HSE06 hybrid DFT gives substitutional Cu on the Ti site in rutile TiO₂ (space group P4₂/mnm) (charge 0, spin 3/2, about C1 symmetry, nucleus: Cu with 6 O at 1.96 to 1.99 Å, part of the defect and with the most spin) (remark: transition-metal guests' couplings missed their lab check; a lower, rearranged state exists; much of the isotropic part may be the PAW potential's error; the orbital term is left out, and may be large) a copper-63 hyperfine interaction along the principal axis of weakest coupling of -187 MHz, a ⁶³Cu hyperfine A-tensor eigenvalue with the second-largest absolute value of -194 MHz, a principal copper-63 hyperfine component of greatest magnitude of -221 MHz and an A_iso^core(⁶³Cu) of -112 MHz.
HSE06 hybrid DFT gives substitutional Cu on the Zn site in wurtzite ZnO (space group P6₃mc) (charge +1, spin 1, about C1 symmetry, nucleus: Cu with 4 O at 1.88 to 1.91 Å, part of the defect and with the most spin) (remark: transition-metal guests' couplings missed their lab check; much of the isotropic part may be the PAW potential's error; the orbital term is left out, and may be large) a copper-63 hyperfine interaction along the principal axis of weakest coupling of -204 MHz, a ⁶³Cu hyperfine A-tensor eigenvalue with the second-largest absolute value of -282 MHz, a principal copper-63 hyperfine component of greatest magnitude of -367 MHz and an A_iso^core(⁶³Cu) of -150 MHz.
HSE06 hybrid DFT predicts that Cu on Al's site in α-Al2O3 (space group R-3c) (charge 0, spin 1, about C3 symmetry, nucleus: Cu with 6 O at 1.93 to 2.00 Å, part of the defect and with the most spin) (remark: transition-metal guests' couplings missed their lab check; much of the isotropic part may be the PAW potential's error; the orbital term is left out, and may be large) has a copper-63 hyperfine interaction along the principal axis of weakest coupling of -287 MHz, a ⁶³Cu hyperfine A-tensor eigenvalue with the second-largest absolute value of -287 MHz, a principal copper-63 hyperfine component of greatest magnitude of -302 MHz and an A_iso^core(⁶³Cu) of -164 MHz.